According to r2SCAN, HfTa2ON4 (Cmcm) has a density of 9.53 g/cm³, an energy above competing phases of 38 meV/atom and a cohesive energy of 7.34 eV/atom.